Simulation summary

- an isolated pair of neutral Mn and Hf atoms, lowest electronic state found, the interaction energy over the bare nuclei's repulsion: scalar-relativistic r2SCAN (remark: not checked against measurements; lacks spin-orbit coupling, which matters here) screening function at r = 1 Å 0.00454, screening function at r = 1.1 Å 0.00291, screening function at r = 1.2 Å 0.00182, screening function at r = 1.3 Å 0.00109, screening function at r = 1.4 Å 0.000619, screening function at r = 1.5 Å 0.000328
- isolated system of one neutral helium atom and one neutral thallium atom, lowest electronic state found, interaction energy divided by the bare nuclear Coulomb repulsion: scalar-relativistic r2SCAN (remark: not checked against measurements; lacks spin-orbit coupling, which matters here) screening function at r = 0.6 Å 0.0421, screening function at r = 0.7 Å 0.0300, screening function at r = 0.8 Å 0.0218, screening function at r = 0.9 Å 0.0160, screening function at r = 1 Å 0.0117, screening function at r = 1.1 Å 0.00857